Computed values

Q: What does GW (G0W0@r2SCAN) give for rhombohedral Sc3InO6 in R3 (at the lattice parameters of Sc3VO6)?
A: The calculated lowest direct bandgap is 6.220 eV and the median optical excitation energy is 10.25 eV.